Computed values

AlBNP (space group Pmc2₁, No. 26) | r²SCAN | cell length a 3.228 Å | lattice parameter b 5.721 Å | cell parameter along the c axis 5.015 Å
Zn₂CdMg₂Se₅ (100) (space group Imm2, No. 44), 4.1 Å thick film | MACE-MPA-0 (machine-learned potential) | surface energy per unit area 0.28 J/m²